Neutral Vac(Co) (14-fold site) in tetragonal RuCo2Ni3Al6 (I4mm) (24-atom supercell, referenced to the pure elements) was studied in PET-OMat-S (machine-learned potential), where its energy of formation equals 1.01 eV. Neutral Cs(i) in trigonal CsLiTeCl6 (P312) (27-atom supercell, referenced to the pure elements) was studied in DFT-HSE06 (remark: doubtful: it includes the strain energy of another functional's geometry), where its energy of formation equals -1.01 eV. Within DFT-HSE06, Nb2AlC MAX phase (P63/mmc) is found to have a DOS within ~0.4 eV of E_F of 0.300 states/eV per atom. Within PET-MAD-S 1.6+D3(BJ) (machine-learned potential), ScPoBr (Pmmn) (remark: without LO-TO splitting) is found to have an ω_max(Γ) of 255 cm⁻¹. Sn(Ta) in trirutile nickel tantalate (1 of 8 replaced) was studied in DFT-PBEsol (remark: doubtful: the moment doesn't fit the electron count, so bands are partly filled on this k-mesh), where its total spin moment per cell equals 7.22 μ_B and its maximum local spin moment equals 1.565 μ_B. Within DFT-PBEsol, Ta(Ti) in monoclinic titanium disilicide (C2/c) (1 of 10 replaced) is found to have a DOS within ~0.4 eV of E_F of 0.306 states/eV per atom. The (100) surface plane of monoclinic Ag5Zn2Ga4 (C2/m) (9.2 Å thick) was studied in DFT-r2SCAN, where its surface energy σ equals 1.06 J/m^2. H(O) in orthorhombic YAuOSe (Cmme) (1 of 8 replaced) was studied in SevenNet-l3i5 (machine-learned potential), where its substitution energy equals 4.07 eV. The (010) surface plane of monoclinic Cs2Tl3Cl5 (C2/m) (4.6 Å thick) was studied in HSEsol, where its IP equals 5.88 eV. Within HISS, the (100) surface plane of tetragonal RbIn4I5 (I4/m) (10.9 Å thick) is found to have an electron affinity χ of 2.51 eV. Within DFT-r2SCAN, hexagonal ScCo6Ge6 (P6/mmm) is found to have a DOS within ~0.4 eV of E_F of 0.551 states/eV per atom. Within PET-OMat-S (machine-learned potential), Sn substituting for Al (site 2 of 2) in Ti4CuAl3 (P4/mmm) (1 in 12) is found to have a substitution energy of 0.30 eV.